formula  space group  case  functional  remark  result
CaSc4Zn5  P4/mmm  -  PBEsol  -  formation energy -0.34 eV/atom
FeWO4Cl  P4/nmm  freestanding sheet, layer count 1  TASK  not the ground state  electron affinity 6.18 eV
MgRh6Si4  P-6m2  neutral Va_Si (9-fold site), 33 atoms per supercell  r2SCAN  -  density of states within about 0.4 eV of the Fermi level 0.503 states/eV per atom
ZnInGeAs3  Cm  (0 1 0) surface, 6.1 Å thick film  PBEsol  -  ionization potential 4.91 eV
Ag12In3Au  Im-3m  -  PET-OMat-S (machine-learned potential)  -  volume 18.7 Å³/atom
D022 VPt3  I4/mmm  Ir_V, doped with 20% iridium  PBEsol+DMFT  -  largest lasting moment of a d shell in the paramagnet 0.559 μB; largest instantaneous moment of a d shell 1.962 μB
ScS  P63/mmc  W_Sc, site fraction 1/18  PBEsol  -  lattice constant a 3.501 Å; lattice constant c 6.425 Å; mean distance from the doped site to its 6 nearest neighbours 2.520 Å; change in volume per atom -1.784 %
CaPtAuAl2  P4/nmm  -  PBEsol  without LO-TO splitting  highest zone-center phonon 339 cm-1
Al2MoO6  P42/mnm  (0 0 1) surface, 17.1 Å thick film  LAK  -  electron affinity 3.85 eV
La2Pd3Ga4Sn  P-4m2  neutral Ga_i, 30-atom supercell, elemental reference states  PBEsol  -  formation energy 0.96 eV
La2Pt3Al4Sn  P-4m2  -  HSEsol  -  density of states within about 0.4 eV of the Fermi level 0.479 states/eV per atom
ordered SrTe0.5Se2.5  Cmm2  -  HSE06  -  formation energy -1.07 eV/atom
ordered Sn0.8Ge0.2Te  I4  (1 0 0) surface, 19.7 Å thick film  r2SCAN  -  surface energy 0.22 J/m2
D019 Ti3In  P63/mmc  (10-10) surface, 5.1 Å film  PBEsol  -  density of states within about 0.2 eV of the Fermi level 1.267 states/eV per atom
MgNi2Ga  P4/mmm  (1 1 0) surface, 6.2 Å thick film  MS-PBEl  -  work function 4.38 eV
half-Heusler TiPtGe  -  Na_Pt, site fraction 1/8  PBEsol+DMFT  -  largest lasting moment of a d shell in the paramagnet 0.265 μB; largest instantaneous moment of a d shell 1.609 μB